With MACE-MPA-0 (machine-learned potential), we obtain for Ti2ZnAl (space group I4/mmm) a compression modulus of 122 GPa.
With PBEsol, we obtain for Sn₃FeCo₂ (space group #65) (remark: not the ground state) a compression modulus of 139 GPa.
Calculations on PbZr₄Ge (space group #74) with PBEsol yield a compression modulus of 113 GPa.
With r²SCAN, we obtain for IrPt3 (space group P4/mmm) a compression modulus of 294 GPa.